First-principles data

Cu3 Na1 S4 Ti1 (P4̄3m) by DFT-PBE → calculated band gap 1.61 eV
Cr1 Fe1 Na2 S4 (P2/m) by DFT-r2SCAN → calculated band gap 0.25 eV
Hf1 K1 O6 Re1 (Ima2) by DFT-HSE06 → calculated band gap 3.46 eV
H2 Ni1 O4 Sn1 (P2₁) by DFT-HSE06 → calculated band gap 3.36 eV
CoThI5Br (C2/m) by r2SCAN+U → calculated band gap 1.80 eV
As2 Ca1 Si1 (I4̄2d) by r2SCAN+rVV10 → calculated band gap 1.16 eV
B1 Co1 Mn1 (P4/mbm), no spin by DFT-r2SCAN → calculated band gap 0.00 eV
PtTiO4 (Imma) by DFT-HSE06 → calculated band gap 2.97 eV